Computed values

Compound, Symmetry, System, Theory, Work function Φ [eV], expt.
Co (0001) surface, R-3m, d_slab = 14.7 Å, DFT (r2SCAN), 4.58, "Co (P63/mmc): work function = 5.2 eV (single crystal, (0001) face, angle-resolved photoemission)"
P1 Pt1 Tm1 (11-20) surface, P-6m2, d_slab = 4.1 Å, DFT-PBEsol, 4.13, -